Simulation summary

r2SCAN+rVV10 run on NbNiPZr [P2₁/m, no. 11], (010) surface, 7.1 Å thick film finished: surface formation energy = 2.67 J m-2
PBEsol run on IrPdCuGa [F-43m], (110) surface, 6.3 Å film finished: surface formation energy = 1.89 J m-2
PBEsol run on AsCa₂CdSb [Cmc2₁, no. 36], (100) surface, 6.6 Å thick film finished: surface formation energy = 0.85 J m-2
r2SCAN+SOC run on AlGa₄PSb₄ [R3m, no. 160], (11-20) surface, 8.5 Å thick film (remark: doubtful: it includes the strain energy of another functional's geometry) finished: surface formation energy = 0.53 J m-2
r²SCAN run on L12 Al₃Zr, (111) surface, 11.8 Å thick film finished: surface formation energy = 1.13 J m-2
PBEsol run on Al₂NiPd₃Zr₂ [P3m1, no. 156], (11-20) surface, 10.5 Å thick film finished: surface formation energy = 1.95 J m-2
MACE-MPA-0 (machine-learned potential) run on In₂Ti [Cmmm, no. 65], (010) surface, 13.1 Å thick film finished: surface formation energy = 1.01 J m-2
mBEEF run on BaN₃W [C2/m, no. 12], (001) surface, 12.4 Å thick film (remark: doubtful: it includes the strain energy of another functional's geometry) finished: surface formation energy = 1.01 J m-2
LDA run on Cs₂H₂Pd [Pnnm, no. 58], (001) surface, 16.3 Å thick film (remark: doubtful: it includes the strain energy of another functional's geometry) finished: surface formation energy = 0.23 J m-2
r²SCAN run on BPt₂Rh [Pmmn, no. 59], (100) surface, 8.3 Å thick film (remark: doubtful: the cells may differ in a second way, such as a distortion that only some of them made, so their differences needn't come from the stated change) finished: surface formation energy = 2.00 J m-2
HISS+SOC run on Zr2Pd2AlSb [I-42d], (110) surface, 6.6 Å film (remark: doubtful: it includes the strain energy of another functional's geometry) finished: surface formation energy = 1.89 J m-2
optB88-vdW run on Ge₂Ir₂La [P4/nmm, no. 129], (100) surface, 8.5 Å thick film (remark: doubtful: it includes the strain energy of another functional's geometry) finished: surface formation energy = 1.35 J m-2
r²SCAN run on Ge₄NbTa [C2/m, no. 12], (110) surface, 9.4 Å thick film finished: surface formation energy = 1.69 J m-2
r²SCAN run on Co₃Fe₂Ga [P-3m1, no. 164], (10-10) surface, 10.3 Å thick film finished: surface formation energy = 2.65 J m-2
LDA run on LiC₂HO₂ [P-1, no. 2], (010) surface, 14.1 Å thick film (remark: doubtful: it includes the strain energy of another functional's geometry) finished: surface formation energy = 0.34 J m-2
HISS run on Au₂BaS₄Sn [I222, no. 23], (010) surface, 11.5 Å thick film (remark: doubtful: it includes the strain energy of another functional's geometry) finished: surface formation energy = 0.10 J m-2
HSE06 run on BiInSn [F-43m, no. 216], (110) surface, 12.9 Å thick film (remark: doubtful: it includes the strain energy of another functional's geometry) finished: surface formation energy = 0.25 J m-2
HSE06 run on Au₂Pd [R-3m, no. 166], (10-11) surface, 3.7 Å thick film (remark: doubtful: it includes the strain energy of another functional's geometry) finished: surface formation energy = 1.25 J m-2
PBEsol run on Ti5ZnSb2 [I4/mcm], (101) surface, 4.6 Å film finished: surface formation energy = 1.61 J m-2
r²SCAN run on Al₄CuNi [P-3m1, no. 164], (10-10) surface, 4.9 Å thick film finished: surface formation energy = 1.21 J m-2
PBEsol run on AsC₂GaMn₄ [P-6m2, no. 187], (11-20) surface, 5.8 Å thick film finished: surface formation energy = 2.04 J m-2
SevenNet-l3i5 (machine-learned potential) run on Fe₄Ni₅Pd [Pmmm, no. 47], (110) surface, 4.1 Å thick film finished: surface formation energy = 1.55 J m-2
HSE06 run on B₂W [R-3m, no. 166], (10-11) surface, 12.3 Å thick film (remark: doubtful: it includes the strain energy of another functional's geometry) finished: surface formation energy = 3.05 J m-2
r2SCAN+SOC run on C₆Ti₅Zr [C2/m, no. 12], (010) surface, 4.6 Å thick film (remark: doubtful: it includes the strain energy of another functional's geometry) finished: surface formation energy = 3.94 J m-2